Calculated properties

Crystal; Space group; System; Method; Result
In₄PSb₃; Cm; +2.4% equibiaxial strain in (010), other strain components zero; DFT (PBEsol); "energy difference ΔE with respect to the unstrained lattice 12.17 meV per atom; average in-plane stress (σ_xx + σ_yy)/2 (tensile > 0) 2.406 GPa"
Bi₃SbSe₂Te₄; -; atomically thin sheet, strained +0.75% along both in-plane axes; DFT (PBEsol); "energy difference ΔE with respect to the unstrained lattice 0.689 meV per atom; mean in-plane stress (σ_xx + σ_yy)/2 (negative in compression) 0.553 N/m"